Simulation summary

delafossite CuPrO2; DFT (r2SCAN); bulk over shear modulus 4.17; longitudinal sound speed 5.20 km/s; transverse sound speed 2.22 km/s; mean sound speed 2.51 km/s; Debye temperature 287 K; minimum lattice thermal conductivity 0.79 W/(m K)
ZnV2O9P2 (Pnma); r²SCAN+U; bulk over shear modulus 1.80; longitudinal sound speed 6.06 km/s; transverse sound speed 3.42 km/s; mean sound speed 3.81 km/s; Debye temperature 504 K; minimum lattice thermal conductivity 1.4 W/(m K)